Q: What does ωB97M-V//r2SCAN+rVV10 give for the reaction La(acnac)* + 2 F* → La vacancy + LaF2(acnac)(g) (acnac = 4-iminopent-2-en-2-olate) at a top La atom (originally bonded to 9 F) on LaF3(0001) (1.33 nm² cell) (remark: not checked against measurements)?
A: The E_des of the etch product is 6.27 eV.

Task: estimate the ωB97X-D3(BJ) result for gaseous MoCl5 (name: molybdenum pentachloride).
Answer: Hirshfeld charge on Mo 0.66 e, lowest Hirshfeld partial charge on any Cl atom -0.19 e, highest Hirshfeld charge on any Cl atom -0.05 e, Hirshfeld ρ_s(Mo) 0.80, lowest Hirshfeld spin population among the chlorine atoms -0.01 and maximum Hirshfeld net spin (α − β) at any one chlorine centre 0.07

Q: What does r2SCAN+rVV10 give for SiH₄ on clean β-Si₃N₄(10-10) (coverage 0.76 per nm², intact) (remark: at best metastable, as a reacted form is lower in r2SCAN+rVV10)?
A: The total Bader charge summed over the adsorbate atoms, net of nuclear charge is 0.04 e and the vacuum level shift ΔE_vac due to adsorption is -0.82 eV.

Q: What does HSE06 hybrid DFT give for a nearest-neighbor Hf_In–Oᵢ pair in IGZO (InGaZnO₄) [P2/m, no. 10] (Ga and Zn ordered in rows, charge 0, spin 1/2, on the In site with 6 O at a mean 2.19 Å, about Cs symmetry, nucleus: Hf with 7 O at 2.08 to 2.19 Å, part of the defect, 2.08 Å from the atom with the most spin) (remark: this charge is never the stable one)?
A: The integrated spin magnetization in the atom's Voronoi volume is -0.019 electrons, the integrated s spin density inside the atomic PAW sphere is -0.001 electrons, the p contribution to the site's PAW-sphere spin magnetisation is -0.001 electrons and the integrated d spin density inside the atomic PAW sphere is -0.018 electrons.

Q: What does r2SCAN meta-GGA give for a Ga atom (bonded to 4 O; 3.02 Å from the defect) at an O vacancy (charge 0; the missing O was bonded to 1 Ga and 2 Zn; nearest metals Zn at 1.3 Å, Ga at 1.8 Å, Zn at 2.8 Å, Ga at 3.0 Å and Zn at 3.1 Å) in amorphous oxide of Ga and Zn in the atomic ratio 2:1 (remark: not checked against measurements; a learned potential made the glass; includes a lasting rearrangement of the glass; with the core hole its sign may differ)?
A: The initial-state chemical shift of the Ga 1s binding energy from its mean in the defect-free film is 0.53 eV and the defect-induced initial-state shift in the Ga 1s binding energy of the same atom is 0.21 eV.

Task: estimate the r2SCAN+rVV10 result for HNEt2 adsorbed on bare NiAl(110) (coverage 1.08 per nm², intact).
Answer: total Bader charge summed over the adsorbate atoms, net of nuclear charge -0.10 e and work function change upon adsorption -1.33 eV

Task: estimate the ωB97M-V/SMD//B3LYP-D4 with no outer waters result for [SiO₂(OH)₂]2- + C₂H₅NO₂ = [SiO(C₂H₃NO₂)(OH)₂]2- + H₂O (aqueous) (ligand, in any protonation state: acetohydroxamate) (remark: not checked against measurements, and ωB97M-V/SMD's mean absolute error on binding constants is 8.1 log units).
Answer: decadic logarithm of K_eq at 25 °C 4.9 and Δ_rG⦵(25 °C) -28.2 kJ/mol

Q: What does RPBE on rescaled rev-vdW-DF2 geometries give for Zn in place of one Si atom in the top plane of the Co/Si-terminated CoSi(100) surface (remark: the same calculation in rev-vdW-DF2 missed its lab check on pure metals)?
A: The energy of segregation from the corresponding site 4.4 Å deep to this site (negative if favorable) is -0.32 eV.

Q: What does B2GP-PLYP-D3(BJ)//ωB97X-D3(BJ) give for the gas-phase dissociative ionization e⁻ + ZnHMe → ZnH + CH3⁺ + 2 e⁻ (remark: not checked against measurements)?
A: The thermodynamic threshold energy at 0 K is 12.84 eV.

Task: estimate the harmonic transition-state theory on r2SCAN+rVV10//rev-vdW-DF2 result for the reaction Cu(dmap)2* → Cu(CH3N(CH3)CH2C(CH3)O)(dmap)* + H* on Al-terminated θ-CuAl2(001) precovered with 1.6 dmap per nm² (1.83 nm² cell, dmap: 1-dimethylamino-2-propoxide) (remark: the same calculation in rev-vdW-DF2 missed its lab check on clean surfaces' barriers; the layer rearranges into a higher form than its reference, and a lower one may exist; may be too fast, as any rise to the separated fragments isn't counted).
Answer: decadic logarithm of the forward rate coefficient in s⁻¹ at 200 °C 2.5, decadic logarithm of the forward rate coefficient in s⁻¹ at 300 °C 4.4, decadic logarithm of the forward rate coefficient in s⁻¹ at 400 °C 5.8 and common logarithm of the reaction probability per surface collision from the gas phase at 300 °C, layer blocking not included 0.0

Q: What does PBE0-D3(BJ) give for gaseous SiH3(OtBu)?
A: The dipole moment is 1.45 D, the ε_HOMO is -7.96 eV, the calculated HOMO-LUMO separation is 7.73 eV, the ZPE correction to the electronic energy is 397.0 kJ/mol, the standard molar entropy at 298 K is 377 J/(mol K) and the harmonic frequency of the mode with the highest IR intensity is 978 cm-1.

Task: estimate the r2SCAN meta-GGA result for cobalt disilicide (CoSi₂) [Fm-3m, no. 225] (fluorite-type structure, in shear on (001) along [100], other stresses relaxed) (remark: past the first instability in r2SCAN).
Answer: deformation energy (10.5% strain in shear) 37.4 meV atom⁻¹, deformation energy (14% strain in shear) 61.0 meV atom⁻¹, deformation energy (15.8% strain in shear) 73.8 meV atom⁻¹, deformation energy (17.5% strain in shear) 87.0 meV atom⁻¹, deformation energy (21% strain in shear) 115.8 meV atom⁻¹ and deformation energy (24.5% strain in shear) 148.9 meV atom⁻¹

Q: What does r2SCAN+rVV10//rev-vdW-DF2 give for the elementary step Ru(C₂H₄)Cl₃* + * → RuCl₃* + C₂H₄* on Al-terminated RuAl(100) (remark: the same calculation in rev-vdW-DF2 missed its lab check; the program warned about an electronic state)?
A: The E_a from the adsorbed reactant is 1.65 eV.

Task: estimate the rev-vdW-DF2 result for Nb_Ti in free-standing monolayer TiS₃ (remark: not checked against measurements).
Answer: formation energy when neutral (from bcc Nb and hcp Ti) 0.65 eV

Q: What does scalar-relativistic r2SCAN give for an isolated pair of neutral Pd and Sb atoms (lowest electronic state found, spin-unrestricted) (remark: spin-contaminated, so the true ground state's may differ)?
A: The net number of unpaired electrons at 0.5 Å is 1 and the net number of unpaired electrons at 0.7 Å is 1.

Task: estimate the ωB97X-D3(BJ) result for the gas-phase ligand exchange Cu(iPr-amd) + SiH3N(CH3)2 → Cu(N(CH3)2) + SiH3N(C(CH3)(NCH(CH3)2))(CH(CH3)2) (iPr-amd: N,N'-diisopropylacetamidinate).
Answer: r(Cu–N) of the reacting bond in the first reactant 2.02 Å, BO_Mayer(Cu–N) of the reacting bond in reactant 1 0.97, Cu Hirshfeld charge (first reactant) 0.36 e, second reactant's reacting Si–N bond length 1.72 Å, Mayer bond order of the reacting Si-N bond in the second reactant 1.11 and Hirshfeld (stockholder) charge of silicon in the second reactant 0.34 e

Q: What does HSE06 on r2SCAN+rVV10 geometries give for a free-standing (011) slab of polar orthorhombic (Pca21) ZrO₂ with 8 cation layers (polar axis c, with 1 × (F⁻ added on the positive face and H⁺ added on the negative face) per 38 Å² cell) (remark: not checked against measurements; sensitive to the arrangement of H; the k-mesh can miss a band edge)?
A: The ionization energy at the positive polar face is 8.94 eV, the ionization energy of the negative polar surface is 6.37 eV, the electron affinity E_vac − E_C on the side with positive bound polarization charge is 4.14 eV, the electron affinity of the negative polar surface is 1.57 eV and the calculated energy gap (counting any surface states) is 4.8 eV.

Task: estimate the DFT-LDA result for a stack of two identically oriented WSe₂ monolayers gliding from the AbA BcB to the AbA CaC arrangement (at +1% biaxial strain, sites lettered from the bottom, anions in capitals) (remark: not checked against measurements).
Answer: monolayer 2D elastic constant C11 123.5 N/m and monolayer 2D elastic constant C12 22.0 N/m

Q: What does RPBE//r2SCAN+rVV10 give for an inhibitor layer of 1-octanethiol (bound by OctSH → C8H17S* + ½ H2) on bare Cu(111) (1.48 nm² cell) (remark: r2SCAN+rVV10 missed its lab check on layers' densities and losses)?
A: The differential reaction energy per molecule between coverages of 0 and 0.7 nm⁻² is 0.22 eV, the differential reaction energy per molecule between coverages of 0.7 and 1.3 nm⁻² is 0.29 eV, the differential reaction energy per molecule between coverages of 1.3 and 2 nm⁻² is 1.07 eV, the differential reaction energy per molecule between coverages of 2 and 2.7 nm⁻² is -0.72 eV, the differential reaction energy per molecule between coverages of 2.7 and 3.4 nm⁻² is 0.54 eV and the differential reaction energy per molecule between coverages of 3.4 and 4 nm⁻² is 1.04 eV.

Task: estimate the B2GP-PLYP-D3(BJ)//ωB97X-D3(BJ) result for gaseous XeF (name: xenon monofluoride) (remark: not checked against measurements).
Answer: IE_v 11.86 eV, first adiabatic ionization energy 10.44 eV, electron affinity (vertical) 3.06 eV, adiabatic electron affinity EA_ad (anion fragments into a weakly bound complex) 3.49 eV and VDE of the anionic complex of weakly interacting fragments 3.55 eV

Q: What does PBEsol + non-self-consistent spin-orbit coupling on rescaled r2SCAN geometries give for niobium arsenide (NbAs) [I4₁md, no. 109] (remark: not checked against measurements)?
A: The area-normalised bulk conductance in the ballistic limit ([11-1] direction, 300 K) is 0.0286 ×10¹⁵ S/m².

Q: What does harmonic transition-state theory on RPBE//rev-vdW-DF2 give for the H-elimination step cyclo[C(CH₂CH₃)CH₂CH₂CH₂CH₂]* → cyclo[C(CH₂CH₃)CH₂CH₂CH₂CH]* + H* on an Ir(111) slab?
A: The decadic logarithm of the forward rate coefficient in s⁻¹ at 200 °C is 7.7, the decadic logarithm of the forward rate coefficient in s⁻¹ at 300 °C is 8.6, the decadic logarithm of the forward rate coefficient in s⁻¹ at 400 °C is 9.3 and the base-10 logarithm of the per-site reverse rate constant in s⁻¹ at 300 °C and unit coverages is 6.2.

Task: estimate the HSE06 (partly with r2SCAN force constants) + T-matrix and Boltzmann transport result for Ni_Ga in wurtzite gallium nitride [P6₃mc, no. 186] (neutral, 3 unpaired electrons, 1e20 defects/cm³) (remark: the same calculation in r2SCAN missed its lab check; leaves out scattering by the defect's spin or reorientation).
Answer: average phonon-defect relaxation rate 1/τ at 1 THz, mass mismatch only 0.0011 ns⁻¹, average phonon-defect relaxation rate 1/τ at 1.5 THz, mass mismatch only 0.0056 ns⁻¹, average phonon-defect relaxation rate 1/τ at 2 THz, mass mismatch only 0.018 ns⁻¹, average phonon-defect relaxation rate 1/τ at 3 THz, mass mismatch only 0.11 ns⁻¹, average phonon-defect relaxation rate 1/τ at 4 THz, mass mismatch only 0.52 ns⁻¹ and average phonon-defect relaxation rate 1/τ at 6 THz, mass mismatch only 3.9 ns⁻¹

Q: What does transition-state theory on PBE0-D3(BJ) with Lindemann falloff give for the gas-phase reaction CH2CHI → C2H2 + HI (remark: the same calculation in ωB97M-V missed its lab check on main-group rates)?
A: The log10(k/s⁻¹) at 300 °C and 100 Pa N₂ is -9.9.

Q: What does HISS give for vacant O site near the boundary between non-crystalline HfO₂ and non-crystalline InGaZn₄O₇ (4.0 Å into the amorphous InGaZn4O7 from interface 1, at a site bonded to 1 In + 3 Zn) (remark: one site in one model; the glass itself may hold the carrier; a nearby site is lower; a lower state of another sort isn't counted; not converged with the cell's size; a lower structure may be missing; the same calculation in HSE06 missed its lab check)?
A: The E(+2/0) − E_V, with E_V of amorphous InGaZn₄O₇ is 3.11 eV.

Task: estimate the transition-state theory with Eckart tunneling on ωB97M-V//ωB97X-D3(BJ) result for the gas-phase oxidative addition Pt(PF3)3 + HCl → PtHCl(PF3)3 (remark: this method missed its lab check on rates; may be far slower at low pressure).
Answer: log10 of the reaction efficiency k/k_coll at 100 °C in the high-pressure limit -11.8, log10 of the reaction efficiency k/k_coll at 200 °C in the high-pressure limit -10.2, log10 of the reaction efficiency k/k_coll at 300 °C in the high-pressure limit -9.2 and log10 of the reaction efficiency k/k_coll at 400 °C in the high-pressure limit -8.4

Q: What does rev-vdW-DF2 give for isolated Pd atom on a suspended pristine 1H-TaS₂ monolayer (where it lands, in a periodic sheet of 48 atoms)?
A: The electron work function at the surface on the atom's side is 5.70 eV.

Q: What does B2GP-PLYP-D3(BJ)//ωB97X-D3(BJ) give for the gas-phase dissociative electron attachment e⁻ + SnMe3 → SnMe2⁻ + CH3 (remark: not checked against measurements)?
A: The thermodynamic threshold energy at 0 K is 0.87 eV.

Q: What does r2SCAN+rVV10 give for wurtzite-structure GaN with 25% of its cation sites occupied by In (stress-free, one quasi-random Ga36In12N48 cell) (remark: not checked against measurements)?
A: The longitudinal acoustic velocity along c (open circuit) is 7.40 km s⁻¹.

Task: estimate the HSE06 hybrid DFT result for Os on In's site in bixbyite In2O3 [Ia-3] (in its lowest form at each charge) (remark: not checked against measurements).
Answer: transition level ε(+/2+) measured from the VBM 2.12 eV, pressure derivative of the (+2/+1) level position above the valence-band maximum -11 meV/GPa and pressure coefficient of E_C − ε(+2/+1) 48 meV/GPa

Q: What does r2SCAN + Landauer transport give for the Σ19 (532)[-111] symmetric tilt grain boundary in fcc Ag (remark: this method missed its lab check)?
A: The RA is 0.182 fΩ m², the ⟨R⟩, average electron reflection probability is 13.7 % and the area-normalized Landauer conductance is 0.7553 ×10¹⁵ S/m².

Q: What does r2SCAN+rVV10 give for a surface Al atom (bonded to 3 O, and to N of the adsorbate; 0.3 Å above the adsorbate-free surface's top heavy atom; one of 2 alike) beside reacted ZrCp(NMe2)3 (split into C6H18N3Zr (on Al and O) and C5H5 (on Al)) on clean α-Al₂O₃(0001) (coverage 0.73 per nm²) (remark: other products may be lower)?
A: The shortest Al–O bond is 1.70 Å, the longest Al-O bond distance is 1.80 Å and the interatomic distance of the Al-N bond (substrate to adsorbate) is 1.91 Å.